First-principles data

With r²SCAN on r²SCAN+rVV10 geometries, we obtain for a surface N atom (bonded to H and Si, and to Ta of the adsorbate; donating an H bond to N; 0.1 Å above the adsorbate-free surface's top heavy atom) beside the adsorbed product of the step N-Ta(NMe2)4* + NH3 → N-Ta(NH2)(NMe2)3* + HNMe2 (earlier: Ta(NMe2)5 binds at N-H and loses NMe2 as HNMe2) on β-Si3N4(0001) with 6.0 NH2 and 6.0 NH per nm² (coverage 0.67 per nm²) (remark: the product may have lower forms) a Bader atomic charge q(N) in the electronic ground state of -1.75 e and a Bader charge of N with the core hole (hole charge included) of -1.46 e. Calculations on carbon in an interstitial position (C(i)) in TiAl3 (I4/mmm, no. 139) (most stable position, C coordination: 4 Al + 2 Ti) with r2SCAN yield a minimum C-Al distance of 1.99 angstrom, a minimum C-Ti distance of 2.02 angstrom and a distance between the C atom and the closest Ti site of the perfect lattice of 1.91 angstrom. Calculations on N-doped 3C-SiC (F-43m) with 3.12% of the Si sites substituted (1.5×10²¹ cm⁻³) (periodically repeated neutral impurity with 3m point symmetry, at the pure host's r2SCAN lattice constants, SOC not included) with LAK on r²SCAN geometries (remark: not checked against measurements; one dopant per cell can't show mixed charge states) yield a host-band free-carrier density normalised to the dopant density of 0.00. Calculations on an AbA-BcB-CbC-stacked MoSe2/WSe2/MoSe2 heterotrilayer (bottom layer first) (stacking notation starts at the bottom, capitals mark anions, common in-plane lattice imposed on the layers) with r²SCAN+rVV10 (remark: not checked against measurements) yield a calculated bandgap energy of 1.16 eV. Calculations on MoCl5 adsorbed on TiN(111), with a full layer of NH in the places of the next N (coverage 1.08 per nm², intact) with r²SCAN+rVV10 (remark: an idealized termination) yield a distortion energy of the surface on adsorption of 0.13 eV, an adsorbate deformation energy of 0.36 eV, an interaction energy between the distorted adsorbate and distorted surface of -2.95 eV, a non-local dispersion part of the adsorption energy of -0.49 eV, a zero-point vibrational energy difference upon adsorption of 0.00 eV and a highest adsorbate harmonic frequency of 441 1/cm. With RPA@PBEsol//r²SCAN+rVV10, we obtain for the SiCl4 adsorption complex on an isolated two-dimensional WS2 single layer (not dissociated, surface concentration 0.72E14 cm-2) (remark: not checked against measurements) an electronic adsorption energy ΔE_ads, exothermic negative of -0.34 eV. Calculations on the aqueous [Ti(C2O4)2(OH)2]²⁻ ion (distorted octahedral, singlet, ligand bound by 4 carboxyl O; ligand, in any protonation state: oxalate) with ωB97M-V/SMD//B3LYP-D4 with no outer waters yield a Wiberg bond order, Ti–carboxyl O (minimum) of 0.39, a Ti–O(ligand carboxyl) Wiberg bond order (max.) of 0.50 and a Ti–OH Wiberg bond index of 1.01. With B3LYP-D4/C-PCM, we obtain for HBr-induced splitting of GaCl2(H2O)-AsH2 (GaAs model cluster) at its Ga–As bond under aqueous conditions (route starting with metal binding of the new group, in 1 M pre-associated etchant with 3 extra explicit solvent waters) (remark: this method missed its lab check; the metal has fewer neighbors than in many solids, so may react far more easily than its film; the metal may hold too few waters; ωB97M-V's barriers on metals are below measured ones) an increase in Gibbs energy at 25 °C across the pair of points setting the barrier in ωB97M-V of 34.6 kJ/mol.